{"compound": "HfO2/SiO2 on Si(001) (model 2)", "system": "O atom (bonded to 2 Si at 1.64 to 1.66 Å with an angle of 143°; 3.0 Å from the defect's centre; 1.0 Å into the amorphous SiO2 from the Si/SiO2 interface at the channel's upper face) at a Si dangling bond (backed by three Si) (charge +1; 1.1 Å into the Si from the Si/SiO2 interface at the channel's upper face) in a stack", "method": "hybrid DFT (HSE06)", "remark": "one small model of the interface", "intrinsic-atomic-orbital (IAO) charge of O (ground state) [e]": -0.89}
{"compound": "ZrO2/SiO2 on Si(001)", "system": "O atom (bonded to 3 Zr at 2.04 to 2.18 Å; 1.3 Å into the amorphous ZrO2 from the SiO2/ZrO2 interface nearest the channel's lower face) in a stack", "method": "hybrid DFT (HSE06)", "remark": "one small model of the interface", "intrinsic-atomic-orbital (IAO) charge of O (ground state) [e]": -0.81}
{"compound": "a-Al2O3-coated a-InGa3Zn2O8", "system": "O atom (bonded to 1 Al at 1.81 Å, 1 Ga at 1.89 Å and 1 Zn at 1.95 Å; 3.0 Å from the defect's centre; 0.2 Å into the amorphous InGa3Zn2O8 from the interface) at interstitial H (charge +1; 0.7 Å into the amorphous InGa3Zn2O8 from the interface) in a stack", "method": "hybrid DFT (HSE06)", "remark": "one small model of the interface; includes a wider rearrangement of the stack", "intrinsic-atomic-orbital (IAO) charge of O (ground state) [e]": -0.95}
{"compound": "HfO2 on Si(001)", "system": "O atom (bonded to 3 Hf at 1.99 to 2.23 Å; 6.1 Å into the amorphous HfO2 from the interface) in a stack", "method": "hybrid DFT (HSE06)", "remark": "one small model of the interface", "intrinsic-atomic-orbital (IAO) charge of O (ground state) [e]": -0.74}
{"compound": "a-Al2O3-coated a-InGaZnO4", "system": "O atom (bonded to 1 Al at 1.81 Å and 2 In at 2.02 to 2.15 Å; 1.9 Å into the amorphous InGaZnO4 from the interface) in a stack", "method": "hybrid DFT (HSE06)", "remark": "one small model of the interface", "intrinsic-atomic-orbital (IAO) charge of O (ground state) [e]": -0.87}
{"compound": "a-Al2O3-coated a-InGaZn4O7", "system": "O atom (bonded to 1 H at 0.96 Å, 2 Zn at 1.97 to 2.08 Å and 1 In at 2.22 Å; bonded to the added H; 2.9 Å into the amorphous InGaZn4O7 from the interface) at Al on Zn's site with added H (charge +2; 2.2 Å into the amorphous InGaZn4O7 from the interface) in a stack", "method": "hybrid DFT (HSE06)", "remark": "one small model of the interface; includes a wider rearrangement of the stack", "intrinsic-atomic-orbital (IAO) charge of O (ground state) [e]": -0.97}
{"compound": "a-HfO2-coated a-In2O3", "system": "O atom (bonded to 2 Hf at 2.04 to 2.17 Å and 1 In at 2.32 Å; 0.3 Å into the amorphous In2O3 from the interface) in a stack", "method": "hybrid DFT (HSE06)", "remark": "one small model of the interface", "intrinsic-atomic-orbital (IAO) charge of O (ground state) [e]": -0.78}
{"compound": "model 3 of the SiO2/Si(001) interface", "system": "O atom (bonded to 2 Si at 1.59 to 1.65 Å with an angle of 164°; 1.6 Å from the defect's centre; 0.3 Å into the amorphous SiO2 from the interface) at a Si dangling bond (backed by two Si and one O) (charge +1; 1.0 Å into the Si from the interface) in a stack", "method": "hybrid DFT (HSE06)", "remark": "one small model of the interface", "intrinsic-atomic-orbital (IAO) charge of O (ground state) [e]": -0.86}
{"compound": "m-HfO2(001) on a-SiO2", "system": "O atom (bonded to 1 Si at 1.65 Å and 2 Hf at 2.11 to 2.27 Å; 2.4 Å from the defect's centre; 0.1 Å into the amorphous SiO2 from the interface) at an O vacancy (charge 0; 0.5 Å into the monoclinic HfO2 from the interface) in a stack", "method": "hybrid DFT (HSE06)", "remark": "one small model of the interface", "intrinsic-atomic-orbital (IAO) charge of O (ground state) [e]": -0.86}
{"compound": "SiO2 on strained Si0.5Ge0.5(001) lattice-matched in plane to Si", "system": "O atom (bonded to 2 Si at 1.61 to 1.63 Å with an angle of 167°; 1.6 Å from the defect's centre; 0.4 Å into the amorphous SiO2 from the interface) at a Si dangling bond (backed by one Ge, one O and one Si) (charge 0; spin moment 1 μB; 0.7 Å into the Si0.5Ge0.5 from the interface) in a stack", "method": "hybrid DFT (HSE06)", "remark": "one small model of the interface; the alloy is an ordered stand-in", "intrinsic-atomic-orbital (IAO) charge of O (ground state) [e]": -0.90}
{"compound": "a-Al2O3/ZnO(11-20)", "system": "O atom (bonded to 3 Al at 1.79 to 1.80 Å; 5.2 Å into the amorphous Al2O3 from the interface) in a stack", "method": "hybrid DFT (HSE06)", "remark": "one small model of the interface", "intrinsic-atomic-orbital (IAO) charge of O (ground state) [e]": -0.89}
{"compound": "Al2O3/In0.5Ga0.5As(110) interface", "system": "O atom (bonded to 2 Al at 1.66 to 1.68 Å with an angle of 137°; 3.0 Å into the amorphous Al2O3 from the interface) in a stack", "method": "hybrid DFT (HSE06)", "remark": "one small model of the interface; the alloy is an ordered stand-in", "intrinsic-atomic-orbital (IAO) charge of O (ground state) [e]": -0.96}
{"compound": "HfO2/SiO2/strained-Si0.75Ge0.25(001) stack (Si in-plane lattice parameter)", "system": "O atom (bonded to 2 Si at 1.64 Å with an angle of 164°; 2.4 Å into the amorphous SiO2 from the Si0.75Ge0.25/SiO2 interface at the channel's upper face) in a stack", "method": "hybrid DFT (HSE06)", "remark": "one small model of the interface; the alloy is an ordered stand-in", "intrinsic-atomic-orbital (IAO) charge of O (ground state) [e]": -0.91}
{"compound": "Al2O3 on Si(001) with an interfacial SiO2 layer", "system": "O atom (bonded to 1 Si at 1.65 Å and 2 Al at 1.79 to 2.00 Å; 0.1 Å into the amorphous Al2O3 from the SiO2/Al2O3 interface nearest the channel's upper face) in a stack", "method": "hybrid DFT (HSE06)", "remark": "one small model of the interface", "intrinsic-atomic-orbital (IAO) charge of O (ground state) [e]": -0.91}
{"compound": "SiO2 on strained Si0.75Ge0.25(001) lattice-matched in plane to Si", "system": "O atom (bonded to 2 Si at 1.61 to 1.67 Å with an angle of 137°; 2.8 Å from the defect's centre; 0.7 Å into the amorphous SiO2 from the interface) at interstitial H (charge -1; 3.3 Å into the amorphous SiO2 from the interface) in a stack", "method": "hybrid DFT (HSE06)", "remark": "one small model of the interface; the alloy is an ordered stand-in; a bond of the stack has broken", "intrinsic-atomic-orbital (IAO) charge of O (ground state) [e]": -0.90}
{"compound": "amorphous SiO2 on rutile SnO2(101)", "system": "O atom (bonded to 2 Si at 1.61 to 1.67 Å with an angle of 122°; 1.9 Å into the amorphous SiO2 from the interface) in a stack", "method": "hybrid DFT (HSE06)", "remark": "one small model of the interface", "intrinsic-atomic-orbital (IAO) charge of O (ground state) [e]": -0.94}
{"compound": "SiO2 on the polar faces of 4H-SiC", "system": "O atom (bonded to 2 Si at 1.61 Å with an angle of 160°; 3.1 Å from the defect's centre; 4.1 Å into the amorphous SiO2 from the interface at the Si face (0001) of 4H-SiC) at a C dangling bond (backed by three Si, a C adatom over a second-layer C) with added F (charge 0; 1.1 Å into the amorphous SiO2 from the interface at the Si face (0001) of 4H-SiC) in a stack", "method": "hybrid DFT (HSE06)", "remark": "one small model of the interface", "intrinsic-atomic-orbital (IAO) charge of O (ground state) [e]": -0.92}
{"compound": "a-HfO2-coated a-InGa3Zn2O8", "system": "O atom (bonded to 1 Ga at 1.89 Å, 1 Zn at 1.99 Å and 1 Hf at 2.10 Å; 0.7 Å into the amorphous InGa3Zn2O8 from the interface) in a stack", "method": "hybrid DFT (HSE06)", "remark": "one small model of the interface", "intrinsic-atomic-orbital (IAO) charge of O (ground state) [e]": -0.94}
{"compound": "a-SiO2-coated a-InGaZnO4", "system": "O atom (bonded to 1 Si at 1.67 Å and 2 In at 2.09 to 2.24 Å; 2.7 Å from the defect's centre; 0.3 Å into the amorphous SiO2 from the interface) at an O vacancy with added 2 F (charge 0; 1.3 Å into the amorphous InGaZnO4 from the interface) in a stack", "method": "hybrid DFT (HSE06)", "remark": "one small model of the interface", "intrinsic-atomic-orbital (IAO) charge of O (ground state) [e]": -0.86}
{"compound": "non-crystalline HfO2 on top of a single MoS2 monolayer", "system": "O atom (bonded to 4 Hf at 2.06 to 2.30 Å; 5.9 Å into the amorphous HfO2 from the interface) in a stack", "method": "HSE06 on HSE06+D3(BJ) geometries", "remark": "one small model of the interface", "intrinsic-atomic-orbital (IAO) charge of O (ground state) [e]": -0.76}
{"compound": "interface model of orthorhombic Hf0.5Zr0.5O2(100) on a-SiO2", "system": "O atom (bonded to 2 Hf at 2.06 to 2.11 Å and 1 Zr at 2.14 Å; 2.7 Å from the defect's centre; 5.7 Å into the orthorhombic Hf0.5Zr0.5O2 from the interface) at an O vacancy (charge +1; spin moment 1 μB; 3.0 Å into the orthorhombic Hf0.5Zr0.5O2 from the interface) in a stack", "method": "hybrid DFT (HSE06)", "remark": "one small model of the interface; the alloy is an ordered stand-in", "intrinsic-atomic-orbital (IAO) charge of O (ground state) [e]": -0.78}